Q: What does RPBE+D4 give for Mo bulk self-diffusion (remark: the same calculation in r2SCAN missed its lab check; its dispersion energy is unsure)?
A: The migration barrier of the Mo vacancy is 1.16 eV.